Simulation summary

Within r2SCAN, Ni<sub>2</sub>SrGe (R-3m) is found to have a shear elastic modulus of 36 GPa and an elastic modulus of 93 GPa.
Within r2SCAN, Ta<sub>4</sub>LaCa<sub>3</sub>C<sub>2</sub>N<sub>6</sub> (R-3m) is found to have a shear elastic modulus of 149 GPa and an elastic modulus of 362 GPa.